DFT results

## Hf₂Au (space group I4/mmm, no. 139), ε_biax = +1.5% in the (001) plane
PET-MAD-S 1.6 (machine-learned potential) results
strain energy: 1.666 meV/atom
average in-plane stress (tensile positive): 0.891 GPa

## Na3WN3 (space group Cc), +1.5% biaxial strain in the (010) plane
PBEsol results
computed Eg^dir: 1.649 eV

## Ba2SbTaO6 (space group Fm-3m)
PW91 results
heat of formation: -2.66 eV/atom

## HfZrCN (space group P4/mmm)
r²SCAN results
heat of formation: -1.56 eV/atom